r²SCAN+rVV10 gives triclinic HfTiCr₆C₄N₄ in P1̄ (remark: doubtful: it includes the strain energy of another functional's geometry) a formation energy referenced to the C2/m phases of HfCr₃C₂N₂ and TiCr₃C₂N₂ of 6.386 meV/atom.